Computed values

Si, silicon self-interstitial (Si_i), charge -1, spin 1/2, about C2v symmetry, nucleus: Si with 4 Si at 2.35 to 2.37 Å, 5.25 Å from the atom with the most spin, mean of 4 alike by HSE06 (remark: probably depends on the cell's size; sensitive to the k-mesh; rough, as it's sensitive to the k-mesh; the isotropic part lacks core polarization) => isotropic hyperfine interaction with the ²⁹Si nucleus -5.22 MHz, ²⁹Si anisotropic HFCC A_aniso (A∥ = A_iso + 2A_aniso) -1.48 MHz